{"formula": "AlIn2P2Sb(010)", "sg": "Imm2", "case": "4.2 Å thin film", "xc": "PBEsol", "γ_surf [J m-2]": 0.5}